First-principles data

According to PBEsol (partly with r2SCAN force constants) + T-matrix and Boltzmann transport, B replacing Sb in zinc-blende gallium antimonide (1E20 defects/cc, defect charge -2, free-carrier scattering off) (remark: the same calculation in r2SCAN missed its lab check on dopants that give free carriers; the defect's scattering is probably a little low; the host's gap nearly or wholly closes in this functional) has a phononic thermal conductivity kph at 200 K of 26.5 W/m·K, a phononic thermal conductivity kph at 400 K of 14.4 W/m·K and a phononic thermal conductivity kph at 600 K of 9.50 W/m·K.
At the GGA-PBEsol level, P→Al substitution (P in place of Al) at the Σ3 (112)[1-10] symmetric tilt GB in CsCl-structure RhAl (one impurity atom per 0.87 nm²) (remark: not checked against measurements) shows a minimum segregation energy over all sites, relative to a substitutional site in bulk RhAl (negative if bound) of -0.86 eV.
According to r2SCAN-D4//ωB97X-D3(BJ), the gas-phase dissociative electron attachment e⁻ + Zn(vinyl)2 → Zn(vinyl) + C2H3⁻ (remark: not checked against measurements) has a minimum energy thermochemically required for the reaction at 0 K of 2.81 eV.
According to DD-PBE0 + transition-state theory with r2SCAN prefactors, H_i defect in amorphous In-Ga-Zn oxide, cation ratio In:Ga:Zn = 1:1:2 (sample #8, 162 atoms) (remark: a learned potential made the glass; the activation energy is too high, to judge by measurements) has an activation energy for defect diffusion (charge +1, 100–400 °C) of 1.05 eV and a log10 of the diffusion pre-exponential factor D0 in cm²/s, charge state +1, 100 to 400 °C of -2.1.
According to HSE06 (partly with r2SCAN force constants) + T-matrix and Boltzmann transport, interstitial C in zinc-blende boron phosphide (q = +1, S = 1/2, n_def = 1 × 10²⁰ cm⁻³, no scattering by free electrons or holes) (remark: the same calculation in r2SCAN missed its lab check on dopants that give free carriers; leaves out scattering by the defect's spin or reorientation; from a small supercell, whose images affect the defect strongly) has a kL (T = 300 K, boundary scattering length 20 nm) of 27.5 W/m·K, a kL (T = 300 K, boundary scattering length 100 nm) of 61.1 W/m·K and a kL (T = 300 K, boundary scattering length 1000 nm) of 107 W/m·K.
According to optB88-vdW//rev-vdW-DF2, CoCl adsorbed on Si-terminated CoSi2(111) precovered with 2.7 Co per nm² (1.12 nm² cell) (remark: the same calculation in rev-vdW-DF2 missed its lab check on clean surfaces; the program warned about an electronic state) has an energy of formation from Co(s), HCl(g) and H2(g) of -1.06 eV and a shift in adsorption energy vs. the clean surface (positive if weaker) of 0.11 eV.
According to ωB97M-V//ωB97X-D3(BJ), the gas-phase dissociative electron attachment e⁻ + SiH2Et → SiH2 + C2H5⁻ (remark: not checked against measurements) has a minimum energy thermochemically required for the reaction at 0 K of 2.72 eV.
At the transition-state theory on r2SCAN+rVV10 level, tetrakis(dimethylamido)titanium adsorbed on a full inhibitor layer of butanethiol (bound by BuSH → C4H9S* + ½ H2; 5.7 per nm²), less one molecule per cell, on bare Ru(0001) surface (1.57 nm² supercell, gas pressure 10 Pa) (remark: not checked against measurements; with estimated vibrations) shows a lg θeq for molecular adsorption at 250 °C, with no reactions considered of -9.6.
According to PBEsol on r2SCAN geometries, Al interstitial in a-W2C (largest-void insertion with ionic relaxation, mean of the per-site values) (remark: the same calculation in r2SCAN missed its lab check; a learned potential made the glass; the glass settled further at some sites; single hops understate the barrier to diffusion) has a lowest barrier for a single hop of 2.08 eV and an insertion energy at the transition state of the easiest hop, with respect to bulk Al of 2.25 eV.
At the r2SCAN+rVV10 level, wurtzite Al0.75Sc0.25N with 4.17% of the anions replaced by As (unstressed, disorder represented by a single Al36Sc12N46As2 quasirandom cell) shows a crystal volume per cation-sublattice site of 23.15 Å3, a c/a axial ratio of 1.549 and a ⟨u⟩ of 0.3919.
At the LDA level, wurtzite AlN co-doped with Sr (4.17% of cation sites) and Ge (4.17% of cation sites) (unstressed, disorder represented by a single Al44Sr2Ge2N48 quasirandom cell) shows a stiffened longitudinal acoustic velocity along c of 10.22 km s⁻¹.
According to r2SCAN molecular dynamics, one impact of a neutral 5 eV Cl atom on fluorinated monoclinic HfO2(-111) with 18.3 × 10¹⁴ F atoms/cm² (incident along the normal, on a line that passes 1.14 Å from F 1.0 Å above the top and 1.30 Å from Hf 0.5 Å below the top, slab at 0 K, at the moment of the greatest force on the projectile) (remark: the total energy wasn't well conserved; one trajectory, not a mean) has an instantaneous projectile kinetic energy of 3.05 eV.
According to r2SCAN+rVV10, initially bare Cu(110), after adsorbing 1.4 H per nm² (0.72 nm² cell) (remark: from a provisional projection) has a back-bond strength as mean ICOHP before modification, Cu–Cu bonds that stay intact at surface Cu bonding to 1 added H of -0.89 eV and a post-modification mean ICOHP of surviving Cu-Cu back bonds at surface Cu bonded to 1 added H of -0.81 eV.
At the a mean-field microkinetic model on RPBE//rev-vdW-DF2 (worse than guessing on published processes) level, the MoSi2 film grown by thermal ALD from sequential Mo(PF3)6 and SiH4 exposures, in that order, on Si-terminated tetragonal-phase MoSi2(112) (doses: 10 Pa for 2 s then 100 Pa for 10 s, with 5 s purges) (remark: this model missed its lab check; saturation is unsure, as dense layers rebuild the surface; no growth of MoSi2; that may be false, as this functional puts deposition too far uphill) shows a net Mo growth per cycle at 400 °C of 0.00 atoms/nm² and a net Si growth per cycle at 400 °C of 0.00 atoms/nm².
At the PBE0-D3(BJ)/SMD//B3LYP-D4 with 12 explicit outer waters level, the reaction [Fe(H2O)6]³⁺ + C2H3N ⇌ [Fe(C2H3N)(H2O)5]³⁺ + H2O in aqueous solution (ligand, in any protonation state: acetonitrile) (remark: the same calculation in ωB97M-V/SMD missed its lab check; the method's mean absolute error on like measurements is 2.2 log units; a structure keeps a stray imaginary mode) shows a log₁₀ K_bind (25 °C) of -1.8.
At the CCSD(T)//ωB97X-D3(BJ) level, the gas-phase ion-pair formation e⁻ + SbCl2(OEt) → SbCl(OEt)⁺ + Cl⁻ + e⁻ (remark: not checked against measurements) shows a minimum energy thermochemically required for the reaction at 0 K of 7.51 eV.
According to LAK on r2SCAN geometries, an O atom (bonded to 1 In, 1 Ga and 1 Zn; 3.85 Å from the defect) at an O vacancy holding two H (charge 0; as two H on metals; the missing O was bonded to 2 In and 1 Zn; nearest metals In at 2.0 Å, In at 2.4 Å, Zn at 3.2 Å, Ga at 3.3 Å and Ga at 3.6 Å) in InGaZnO4 in the amorphous state (remark: such values missed their lab check; a learned potential made the glass) has a ¹⁷O QCC (C_Q) of 4.46 MHz.
At the optB88-vdW//rev-vdW-DF2 level, CH3F/PtSi(011), Si-terminated, axes b < a < c (remark: the same calculation in rev-vdW-DF2 missed its lab check) shows a surface binding energy of the adsorbate, Eb (negative if bound) of -0.26 eV and a formation energy w.r.t. CH4(g) + HF(g) + H2(g) of 0.81 eV.
At the optB88-vdW//rev-vdW-DF2 level, the reaction Ni(tmeda)Cl2* + SiH3* → Ni(tmeda)Cl* + SiH3Cl* on Si-terminated NiSi2(111) (tmeda: tetramethylethylenediamine) (remark: this method puts whole depositions too far uphill) shows a ΔE of reaction with adsorbates at infinite separation of -0.79 eV.
At the r2SCAN on r2SCAN+rVV10 geometries level, a W atom (in F4W; bonded to 4 F, and to N of the surface) of reacted WF6 (split into F4W (on N and Si) and 2 × F (on Si)) on bare (0001) β-Si3N4 (adsorbed at a surface density of 0.67 × 10¹⁴ per cm²) (remark: the surface is metastable, as it has a lower form; other products may be lower) shows a W Bader charge (ground state) of 2.96 e.
According to ωB97M-V//PBE0-D3(BJ), the gas-phase reaction Ga(tBu)3 + H2O → Ga(tBu)2(OH) + isobutane (remark: not checked against measurements; the barrier from the reactants' complex may be much higher) has a one-step enthalpic barrier at 298 K, measured from the isolated reactants of 39.5 kJ mol⁻¹, a GTS − ΣG(separated reactants) at 298 K and 1 bar, one step of 86 kJ mol⁻¹, a GTS − ΣG(separated reactants) at 500 K and 1 bar, one step of 117 kJ mol⁻¹ and a GTS − ΣG(separated reactants) at 700 K and 1 bar, one step of 148 kJ mol⁻¹.
At the HSE06-D3(BJ)//r2SCAN+rVV10 level, the reaction SiH2* → SiH* + H* (decomposition of an adsorbed fragment; the group's H moves to a surface Si atom that is bonded to its site) bridging neighbouring atoms of two dimers in one row (Si and Si) on otherwise clean Si(001)-2×1 under −3.0% in-plane strain (2.22 nm² surface cell) (remark: not checked against measurements) shows a reaction energy to the product, at the best site found of -0.42 eV.
According to LAK on r2SCAN geometries, an H atom (neighbours In at 1.94 Å (which has 4 O), In at 1.96 Å (5 O); nearest O at 2.64 and 2.67 Å) at an O vacancy holding two H (charge +2; as one H on metal and a hydroxyl; the missing O was bonded to 4 In; nearest metals In at 2.0 Å, In at 2.1 Å, In at 2.7 Å, In at 2.8 Å and In at 3.8 Å) in In2O3 in the amorphous state (remark: such values missed their lab check, which had only other elements; a learned potential made the glass) has a ²H quadrupole coupling constant C_Q of 0.054 MHz and a η (EFG) of 0.19.
At the ωB97M(2)//PBE0-D3(BJ) level, the gas-phase reaction V(OSiMe3)4 → V(OSiMe3)3 + OSiMe3 (remark: not checked against measurements) shows a reaction enthalpy for bond cleavage at 298 K of 421.1 kJ mol⁻¹.